First-principles data

monoclinic ordered ZrTe₀.₅Se₁.₅ in Cm, #8; PBEsol; K_0 82 GPa
InGa2As2Sb in Imm2; PBEsol; K_0 59 GPa
tetragonal AlCuFe in P4/nmm, #129; PBEsol; K_0 150 GPa
monoclinic Ag₂Ca₃Ba₂ in C2/m, #12; PET-MAD-S 1.6 (machine-learned potential) (remark: doubtful: it relaxed to a cell whose proportions differ from the given one's by over 8%); K_0 22 GPa